A15 Mo3Si, arsenic dissolved at low concentration | r2SCAN | E_sol(As_Si): -0.19 eV | solution energy of As on the Si site at saturation: 0.52 eV | volume change per As atom substituting for Si: 1.7 Å^3 | As–vacancy binding energy for As on the Si site: 0.45 eV